Calculated properties

- KBa3NbO6 (space group No. 167): DFT-r2SCAN average on-site force constant of K 83 N/m, average on-site force constant of Ba 99 N/m, average on-site force constant of Nb 407 N/m, average on-site force constant of O 130 N/m
- LaTeO4F (space group No. 12): DFT-r2SCAN average on-site force constant of La 199 N/m, average on-site force constant of Te 857 N/m, average on-site force constant of O 227 N/m, average on-site force constant of F 79 N/m
- TiGeO4 (space group Cmmm): DFT-r2SCAN average on-site force constant of Ti 338 N/m, average on-site force constant of Ge 379 N/m, average on-site force constant of O 249 N/m
- Ba2VS3F2 (space group No. 62): DFT-r2SCAN average on-site force constant of Ba 91 N/m, average on-site force constant of V 282 N/m, average on-site force constant of S 117 N/m, average on-site force constant of F 56 N/m
- LaF3 (space group No. 165): DFT-r2SCAN average on-site force constant of La 206 N/m, average on-site force constant of F 88 N/m
- Ca3SbBO3 (space group P63/mmc): DFT-r2SCAN average on-site force constant of Ca 97 N/m, average on-site force constant of Sb 82 N/m, average on-site force constant of B 629 N/m, average on-site force constant of O 302 N/m
- Al2V2O7 (space group No. 15): r2SCAN+U average on-site force constant of Al 349 N/m, average on-site force constant of V 500 N/m, average on-site force constant of O 259 N/m
- NaGaH4 (space group No. 63): DFT-r2SCAN average on-site force constant of Na 25 N/m, average on-site force constant of Ga 282 N/m, average on-site force constant of H 85 N/m